Calculated properties

r2SCAN+rVV10 predicts that the reaction OH(surface) + HBr(g) → Br(surface) + H2O(g) on SrO-terminated, hydroxylated and reconstructed tetragonal SrTiO3(001) surface with two-Sr-bridging OH and lattice OH, after exchanging 1.7 OH per nm² for Br (1.21 nm^2 surface supercell) (remark: not checked against measurements) has a ΔE_r averaged over coverage from 0 to this value of -1.22 eV and a coverage-averaged reaction energy, 0.8 nm⁻² → this coverage of -1.16 eV.